Computed values

monoclinic iron rhodium oxide (FeRhO₄) (space group P2₁/c)
functional: r²SCAN+U
remark: metallic, and in good metals electrons carry most of the heat
bulk over shear modulus: 2.24
longitudinal sound speed: 7.18 km/s
transverse sound speed: 3.79 km/s
mean sound speed: 4.24 km/s
Debye temperature: 581 K
minimum lattice thermal conductivity: 1.7 W/(m K)

SrVF7 (space group P21/m)
functional: DFT-r2SCAN
bulk over shear modulus: 1.96
longitudinal sound speed: 4.84 km/s
transverse sound speed: 2.67 km/s
mean sound speed: 2.97 km/s
Debye temperature: 384 K
minimum lattice thermal conductivity: 1.1 W/(m K)

tetragonal ordered Mg₀.₂Cd₀.₈Te (space group I4̄m2)
functional: r²SCAN+rVV10
bulk over shear modulus: 3.08
longitudinal sound speed: 3.33 km/s
transverse sound speed: 1.58 km/s
mean sound speed: 1.78 km/s
Debye temperature: 163 K
minimum lattice thermal conductivity: 0.34 W/(m K)

hexagonal strontium cobalt nitride (Sr₃CoN₃) (space group P6₃/m)
functional: DFT-r2SCAN
bulk over shear modulus: 1.69
longitudinal sound speed: 4.94 km/s
transverse sound speed: 2.84 km/s
mean sound speed: 3.15 km/s
Debye temperature: 353 K
minimum lattice thermal conductivity: 0.83 W/(m K)

monoclinic cobalt ruthenium sulfide (CoRuS₄) (space group P2₁/c)
functional: DFT-r2SCAN
bulk over shear modulus: 1.42
longitudinal sound speed: 7.07 km/s
transverse sound speed: 4.26 km/s
mean sound speed: 4.71 km/s
Debye temperature: 574 K
minimum lattice thermal conductivity: 1.5 W/(m K)

orthorhombic cesium thallium fluoride (CsTl₂F₇) (space group Cmmm)
functional: DFT-r2SCAN
bulk over shear modulus: 2.58
longitudinal sound speed: 3.90 km/s
transverse sound speed: 1.97 km/s
mean sound speed: 2.21 km/s
Debye temperature: 254 K
minimum lattice thermal conductivity: 0.65 W/(m K)

PdSiSe3 (space group C2/m)
functional: r²SCAN+rVV10
bulk over shear modulus: 2.06
longitudinal sound speed: 2.87 km/s
transverse sound speed: 1.56 km/s
mean sound speed: 1.74 km/s
Debye temperature: 180 K
minimum lattice thermal conductivity: 0.40 W/(m K)

orthorhombic bismuth scandium oxide (BiScO₄) (space group Cmmm)
functional: DFT-r2SCAN
bulk over shear modulus: 2.09
longitudinal sound speed: 6.30 km/s
transverse sound speed: 3.41 km/s
mean sound speed: 3.80 km/s
Debye temperature: 483 K
minimum lattice thermal conductivity: 1.3 W/(m K)